{"compound": "amorphous hydrogenated silicon with 10 at.% hydrogen content (simulated as H12Si108)", "system": "reaction Si-Si + CH3OH → Si-OCH3 + H-Si of one molecule with one Si-Si bond, at one 2.43 Å bond picked for a low product, with the attacked Si bonded to 4 Si, and the leaving Si to 4 Si at angles of 62°, 91° and 119° to the bond", "method": "r2SCAN on r2SCAN+rVV10 geometries", "remark": "the same calculation in r2SCAN+rVV10 missed its lab check on reaction energies; a learned potential made the glass; some cells of the glass have a lower form", "energy of reaction from the separated gas molecule and glass, negative when energetically favored [eV]": -0.94}
{"compound": "H-terminated 4H-SiC(0001) (one H per top Si) with 6.1 H per nm² replaced by I", "system": "removal of one surface atom as SiI(g), in-plane supercell area: 0.98 nm2", "method": "rev-vdW-DF2//r2SCAN+rVV10", "remark": "not checked against measurements; an upper bound; on the hexagonally stacked one of this polytype's two terraces", "energy cost of removal at the easiest site found, with any ligands abstracted from the surface [eV]": 8.01}
{"compound": "wurtzite ZnO", "space_group": "P63mc", "system": "Ag on Zn's site next to N on O's site, charge +3, spin 1/2, about Cs symmetry, nucleus: O with 3 Zn at 1.93 to 2.02 Å and 1 Ag at 2.00 Å, 3.11 Å from the atom with the most spin, mean of 2 alike", "method": "r2SCAN on HSE06 geometries", "¹⁷O NQCC [MHz]": -2.57, "Voronoi atomic spin population ρ [electrons]": -0.022}
{"compound": "monolayer boron phosphide on a polar monolayer of α-In2Se3-type Ga2S3", "system": "2×2 on √3×√3 cells, rotated by 30°, the polar layer strained to fit, the polar layer's dipole towards boron phosphide, which lies on its fourfold side", "method": "HSE06 on r2SCAN+rVV10 geometries", "remark": "not checked against measurements", "theoretical E_gap [eV]": 1.33}